First-principles data

With r2SCAN, we obtain for LuSc3O6 (R3) a cell volume per atom of 12.1 Å³ per atom.

With r2SCAN, we obtain for Co2Ga3 (I4/mmm) a K0 of 126 GPa.

With HSE06, we obtain for BiTiOsO6 (No. 4) a cell volume per atom of 12.8 Å³ per atom.

Calculations on BaCu2O3 (Pnma) with r²SCAN+U yield a K0 of 75 GPa.

With G0W0 from r²SCAN, we obtain for TlBaF5 (No. 19) a calculated difference between the direct and fundamental G0W0 band gaps without excitonic effects of 0.00 eV.

Calculations on Mn4Ir3Al4 (No. 123) with r2SCAN yield a mass per unit volume of 9.36 g/cm3, an energy relative to the most stable decomposition products of 36 meV atom⁻¹, an E_coh per atom of 5.06 eV/atom and a N(EF) of 0.44 per eV per atom.

With r²SCAN+rVV10, we obtain for SnIr2O7 (No. 36) a net spin moment of 0.00 μ_B/atom.

Calculations on MgAlON (No. 29) with r2SCAN yield a K0 of 161 GPa.